* ScFeCl6 (R3): LDA bulk modulus 22 GPa
* ScBi2SbTe6 (Cm), 2D slab, 1 monolayer: PBE (remark: doubtful) ionization potential 4.96 eV
* (11-20)-oriented ordered Al0.5Ga0.5P surface (P3m1), thickness t = 3.9 Å: HSE06@PBE electron affinity 3.48 eV
* ordered Ba0.5Sr0.5Hf0.75Zr0.25O3 (P-1): HSE06 (remark: doubtful: it includes the strain energy of another functional's geometry) energy of mixing from BaSrHf2O6 and BaSrZr2O6 in the Cmcm structure 0.256 meV/atom
* Sn2GeSeTe2 (P3m1), (11-20) surface, 6.4 Å film: TPSS ionization potential 4.75 eV
* (11-20)-oriented NiCuAl3 surface (P-3m1), thickness t = 6.1 Å: r²SCAN surface energy 1.55 J/m2
* Te2Se (C2), (100) surface, 14.4 Å film: PBE+D3 theoretical band gap 0.59 eV
* MgCdZn2O4 (Pm): r²SCAN (remark: doubtful: it includes the strain energy of another functional's geometry) formation energy -1.80 eV/atom
* Al2NP (P3m1), neutral Al vacancy (4-fold site), 36-atom cell: PBE largest shift of a host atom 0.464 Å
* (110)-oriented tungsten digermanide surface (I4/mmm), thickness t = 7.0 Å: PBEsol density of states within about 0.2 eV of the Fermi level 0.627 states/eV per atom
* SnSi3CGe3 (R3m): PBE density of states within about 0.4 eV of the Fermi level 0.055 states/eV per atom
* (100)-oriented NbMnGe4 surface (C2/m), thickness t = 4.2 Å: PBE magnetic moment 0.52 μB/atom